- B2 CoGa, Ta atom occupying a Co lattice site (Ta_Co), 1/16 substitution: r2SCAN (remark: doubtful: the cells may be in different spin or electronic states, so their differences needn't come from the stated change) lattice volume change on a per-atom basis 4.632 %
- antiperovskite Yb3SnO, Bi atom occupying a Sn lattice site (Bi_Sn), 1/8 substitution: r2SCAN lattice volume change on a per-atom basis 0.184 %